Simulation summary

LDA run on InGa4Al2As7 (R3m) finished: calculated minimum direct band gap = 0.244 eV
GW (G0W0 from r2SCAN) run on potassium trisulfide (Cmc2_1) finished: calculated minimum direct band gap = 3.287 eV
PBEsol run on Zn2CdTe3 (Cmc2_1) finished: calculated minimum direct band gap = 1.027 eV
HSE06 run on CdSc2SiO6 (R3) finished: calculated minimum direct band gap = 5.421 eV